Calculations on C10H8AgCuN5O8 [P-1, triclinic] with HSE06 yield a calculated E_g (direct) of 3.02 eV.

Calculations on Cd2PtO4 [Pbam] with HSE06 yield a calculated E_g (direct) of 2.15 eV, a calculated band gap with SOC of 2.04 eV and a calculated smallest direct gap including spin–orbit coupling (SOC) of 2.15 eV.

With r2SCAN+rVV10, we obtain for AuKTe2 [P4/mbm, tetragonal] a calculated E_g (direct) of 1.06 eV and a calculated band gap with SOC of 0.73 eV.

Calculations on ZrP2S6 [Fdd2] with r2SCAN+rVV10 yield a calculated E_g (direct) of 2.39 eV.